r2SCAN meta-GGA run on SrBiO2I in Cmcm, for T = 300 K finished: median heat-carrier speed in the most thermally conductive direction = 1.6 km s⁻¹, median relaxation time of heat-carrying phonons along the highest-κ direction = 9.6 ps
r2SCAN meta-GGA run on Yb3P6O6N8 in P-3 finished: F_vib(50 K) = 97 meV per atom, F_vib(100 K) = 95 meV per atom, F_vib(200 K) = 86 meV per atom, F_vib(298 K) = 71 meV per atom, F_vib(600 K) = -5 meV per atom, F_vib(1000 K) = -156 meV per atom
r2SCAN+rVV10 run on C2H8Li2N8O8 in C2/c finished: mean force-constant self-term for Li = 51 N/m, mean force-constant self-term for C = 760 N/m, mean force-constant self-term for O = 467 N/m, mean force-constant self-term for N = 655 N/m, mean force-constant self-term for H = 270 N/m
r2SCAN + spin-orbit coupling run on Ba2PtZrO6 in Fm-3m, holes finished: S at carrier concentration 1e+18 cm⁻³ and T = 600 K = 781 μV/K, S at carrier concentration 1e+19 cm⁻³ and T = 600 K = 582 μV/K, S at carrier concentration 1e+20 cm⁻³ and T = 600 K = 384 μV/K, S at carrier concentration 1e+21 cm⁻³ and T = 600 K = 191 μV/K